formula  space group  system  functional  result
orthorhombic HfO8SiZr2  #47  at 7.5 GPa  GGA-PBE  electron effective mass 0.59 m_0
monoclinic CdO6Sn5  #8  +0.75% uniaxial deformation along [100]  PBE+D3(BJ)  longest O–X distance (X = first-shell neighbor) 2.336 angstrom; mean lateral strain ε_lat -0.102 %